First-principles data

r2SCAN meta-GGA run on SiTi₈ in I4/mmm finished: nearest neighbours (Ti–Si) = 2.78 Å, nearest neighbours (Ti–Ti) = 2.78 Å
r2SCAN meta-GGA run on Ta3As in I-4 finished: nearest neighbours (Ta–As) = 2.60 Å
r2SCAN meta-GGA run on Hf5TiIn2 in I4/mmm finished: nearest neighbours (Hf–Hf) = 3.07 Å, nearest neighbours (Hf–Ti) = 3.07 Å, nearest neighbours (In–In) = 3.07 Å
r2SCAN meta-GGA run on S₈Sc₅Tl in C2/m finished: nearest neighbours (Sc–S) = 2.51 Å, nearest neighbours (Tl–S) = 3.42 Å
r2SCAN+rVV10 run on AgCuSbTe₃ in P2₁/m finished: nearest neighbours (Cu–Cu) = 2.50 Å, nearest neighbours (Cu–Te) = 2.58 Å, nearest neighbours (Ag–Te) = 2.82 Å, nearest neighbours (Cu–Sb) = 2.90 Å, nearest neighbours (Sb–Te) = 2.90 Å
r2SCAN meta-GGA run on CaCd₂Cu₉ in P4/mbm finished: nearest neighbours (Cu–Cu) = 2.44 Å, nearest neighbours (Cu–Cd) = 2.66 Å, nearest neighbours (Ca–Cu) = 3.08 Å
r2SCAN+rVV10 run on Rb₃Se₃Zr in C2/m finished: nearest neighbours (Zr–Se) = 2.55 Å, nearest neighbours (Rb–Se) = 3.24 Å
r2SCAN meta-GGA run on CuPd2S4 in Cmmm finished: nearest neighbours (Cu–S) = 2.25 Å, nearest neighbours (Pd–S) = 2.37 Å
r2SCAN meta-GGA run on LiRuSiV in F-43m finished: nearest neighbours (Li–Si) = 2.52 Å, nearest neighbours (Li–V) = 2.52 Å, nearest neighbours (V–Ru) = 2.52 Å
r2SCAN meta-GGA run on Sm3TaO7 in Cmcm finished: nearest neighbours (Ta–O) = 1.98 Å, nearest neighbours (Sm–O) = 2.26 Å
r2SCAN meta-GGA run on Ga₂MgRh₃ in P-3m1 finished: nearest neighbours (Rh–Ga) = 2.57 Å, nearest neighbours (Mg–Rh) = 2.61 Å
r2SCAN meta-GGA run on Ga₂LaZn₂ in P4/nmm finished: nearest neighbours (Zn–Ga) = 2.48 Å, nearest neighbours (La–Ga) = 3.28 Å
r2SCAN meta-GGA run on ordered Hf₃In₀.₅Ga₀.₅ in P4/mmm finished: nearest neighbours (Hf–Ga) = 3.03 Å, nearest neighbours (Hf–Hf) = 3.03 Å, nearest neighbours (Hf–In) = 3.08 Å
r2SCAN meta-GGA run on CoIr₃ in Pm-3m finished: nearest neighbours (Co–Ir) = 2.68 Å
r2SCAN+U+rVV10 run on Cl₆KPuV in P-31c finished: nearest neighbours (V–Cl) = 2.50 Å, nearest neighbours (Pu–Cl) = 2.73 Å, nearest neighbours (K–Cl) = 3.07 Å
r2SCAN+U run on CuMgO₄Pd in Imma finished: nearest neighbours (Cu–O) = 1.98 Å, nearest neighbours (Mg–O) = 1.98 Å, nearest neighbours (Pd–O) = 2.00 Å
r2SCAN+rVV10 run on C16H20Cl2NiO10 in P-1 finished: nearest neighbours (H–O) = 0.98 Å, nearest neighbours (H–C) = 1.08 Å, nearest neighbours (C–O) = 1.26 Å, nearest neighbours (C–C) = 1.38 Å, nearest neighbours (C–Cl) = 1.73 Å, nearest neighbours (Ni–O) = 2.03 Å
r2SCAN+rVV10 run on BO₃Sb in P2₁/c finished: nearest neighbours (B–O) = 1.37 Å, nearest neighbours (Sb–O) = 2.00 Å
r2SCAN meta-GGA run on ordered BaIn₀.₅Ga₂Al₁.₅ in P-4m2 finished: nearest neighbours (Ga–Al) = 2.62 Å, nearest neighbours (In–Ga) = 2.78 Å, nearest neighbours (Ba–Ga) = 3.51 Å
r2SCAN meta-GGA run on CsNaO₃Th in P2₁/m finished: nearest neighbours (Th–O) = 2.22 Å, nearest neighbours (Na–O) = 2.30 Å, nearest neighbours (Cs–O) = 2.92 Å
r2SCAN+rVV10 run on Y4GeSbTe2 in P2/m finished: nearest neighbours (Y–Ge) = 2.89 Å, nearest neighbours (Y–Sb) = 3.01 Å, nearest neighbours (Y–Te) = 3.09 Å
r2SCAN+rVV10 run on La₈P₃SbTe₄ in R-3m finished: nearest neighbours (La–P) = 3.01 Å, nearest neighbours (La–Sb) = 3.14 Å, nearest neighbours (La–Te) = 3.20 Å
r2SCAN meta-GGA run on Hf3Ni3PdAs4 in Pm finished: nearest neighbours (Ni–As) = 2.35 Å, nearest neighbours (Pd–As) = 2.52 Å, nearest neighbours (Hf–As) = 2.59 Å
r2SCAN meta-GGA run on Ag₃Mg₂Sr in Cmcm finished: nearest neighbours (Mg–Ag) = 2.76 Å, nearest neighbours (Ag–Ag) = 2.78 Å, nearest neighbours (Sr–Ag) = 3.34 Å